{"formula": "CdZnAsCl", "sg": "R3m", "case": "at 1 GPa", "xc": "DFT (PBEsol)", "volumetric change [%]": -3.003}